Computed values

amorphous Al2O3 on cubic bixbyite In2O3(001), O atom (bonded to 4 Al at 1.75 to 2.05 Å; 4.6 Å into the amorphous Al2O3 from the interface) in a stack by PBEsol ΔSCF on HSE06 geometries (remark: atoms' shifts narrowly missed their lab check; one small model of the interface; includes this model's interface dipole) -> core-level O 1s binding-energy shift (relative to the mean line inside the bixbyite In2O3) 1.34 eV, initial-state part of the O 1s shift (relative to the mean line inside the bixbyite In2O3) -0.14 eV, final-state (screening) part of the O 1s shift (relative to the mean line inside the bixbyite In2O3) 1.48 eV
amorphous In-Ga-Zn-O (In:Ga:Zn = 2:2:1), random atom, defect-free by LAK ΔSCF on r²SCAN geometries (remark: not checked against measurements; a learned potential made the glass) -> O 1s ⟨ΔE_b⟩ over 64 sites (zero at the mean O binding energy of the film without defects) 0.00 eV, shift in O 1s core-electron binding energy (ΔCEBE) from the O average of the film without defects, minimum of 64 sites -0.85 eV, XPS binding-energy shift of O 1s from the oxygen average in the defect-free film (highest value among 64 sites) 0.93 eV, site-to-site variation (1σ) in the O 1s core-level shift across 64 sites 0.45 eV, O 1s core-level binding energy shift relative to the O average in the defect-free film, averaged over the 11 sites bonded to 2 In and 1 Ga -0.10 eV, ΔE_B(O 1s) relative to the O average in the defect-free film (mean of the 5 sites coordinated to 2 In, 1 Ga and 1 Zn) -0.08 eV
amorphous In-Ga oxide (In:Ga = 1:5), O atom (neighbours Ga at 1.87 Å (which has 4 O), Ga at 1.93 Å (4 O), Ga at 2.01 Å (4 O); 1.69 Å from the defect) at an O vacancy (charge +2; the missing O was bonded to 3 Ga; nearest metals Ga at 1.7 Å, Ga at 2.1 Å, Ga at 2.2 Å, Ga at 2.4 Å and Ga at 3.2 Å) by r²SCAN ΔSCF (remark: not checked against measurements; a learned potential made the glass; without the cell's charged background, about 0.2 eV higher per unit of positive charge) -> O 1s chemical shift in binding energy, referenced to the average of all O sites in the defect-free film 0.97 eV
SiO2 on strained Si0.75Ge0.25(001) lattice-matched in plane to Si, O atom (bonded to 2 Si at 1.64 to 1.65 Å with an angle of 141°; 0.3 Å into the Si0.75Ge0.25 from the interface) in a stack by PBEsol ΔSCF on HSE06 geometries (remark: atoms' shifts narrowly missed their lab check; one small model of the interface; the alloy is an ordered stand-in; includes this model's interface dipole) -> ΔBE(O 1s) vs. the amorphous SiO2 interior mean -1.33 eV, initial-state ΔBE(O 1s) vs. mean line in the a-SiO2 interior 0.06 eV, O 1s binding-energy shift due to final-state effects (reference: average line inside the amorphous SiO2 film) -1.39 eV